Simulation summary

* HfNiSi₂ [Pmma], at 6 GPa: PBE average DOS within approximately ±0.2 eV of the Fermi level 0.454 states/eV per atom
* Hf₃N₄Sc [Pm3̄m], on the lattice of Hf3TiN4: r2SCAN average DOS within approximately ±0.2 eV of the Fermi level 0.240 states/eV per atom
* NbTa [Pm3̄m]: rVV10 average DOS within approximately ±0.2 eV of the Fermi level 1.494 states/eV per atom, average electron speed at the Fermi level 5.371 10⁵ m/s
* Nb2CN [Imm2], +1.5% biaxial strain in the (010) plane: PBE average DOS within approximately ±0.2 eV of the Fermi level 0.537 states/eV per atom, average electron speed at the Fermi level 3.314 10⁵ m/s, strain-induced change in total energy 9.984 meV per atom, half-trace of the in-plane stress tensor (compression negative) 9.423 GPa